Simulation summary

[PBE0-D3(BJ)//ωB97X-D3(BJ)] gas-phase dissociation Sn(hmds)(OH) → Sn(hmds) + OH, hmds: bis(trimethylsilyl)amido (remark: not checked against measurements): bond cleavage energy at 0 K = 3.87 eV
[CCSD(T)//ωB97X-D3(BJ)] the gas-phase dissociation NiCl2(OMe2) → NiCl(OMe2) + Cl (remark: not checked against measurements): bond cleavage energy at 0 K = 3.20 eV
[r²SCAN-D4//ωB97X-D3(BJ)] gas-phase dissociation TiH(vinyl)3 → TiH(vinyl)2 + C2H3 (remark: not checked against measurements): bond cleavage energy at 0 K = 2.77 eV
[CCSD(T)//ωB97X-D3(BJ)] reaction TiCl4(AsH3)(g) → TiCl4(g) + AsH3(g) (remark: not checked against measurements; some of this molecule's thresholds have a large triples correction): bond cleavage energy at 0 K = 0.02 eV
[ωB97M-V//ωB97X-D3(BJ)] gas-phase dissociation CrCp(CO)2(NO) → Cr(CO)2(NO) + Cp (remark: not checked against measurements; the double hybrid and the other functionals disagree; spin-contaminated): bond cleavage energy at 0 K = 4.07 eV
[r²SCAN-D4//ωB97X-D3(BJ)] gas-phase dissociation SeH(NHtBu) → SeH + NHtBu (remark: not checked against measurements): bond cleavage energy at 0 K = 2.06 eV
[B2GP-PLYP-D3(BJ)//ωB97X-D3(BJ)] gas-phase dissociation MgCp2(NH3) → MgCp(NH3) + Cp (remark: not checked against measurements): bond cleavage energy at 0 K = 3.43 eV
[r²SCAN-D4//ωB97X-D3(BJ)] the gas-phase dissociation Hf(SiCl3)(NMe2)3 → Hf(SiCl3)(NMe2)2 + NMe2 (remark: not checked against measurements): bond cleavage energy at 0 K = 4.25 eV